Simulation summary

- Zn2Al3, (010) film, about 14 Å thick ({110} on the underlying cubic axes), with Sn for the outermost Al: DFT-PBEsol calculated band-gap energy 0.00 eV
- ZnO, (110)-cut slab, about 10 Å thick, with cadmium in place of the outermost zinc: HSE06@PBE calculated band-gap energy 1.79 eV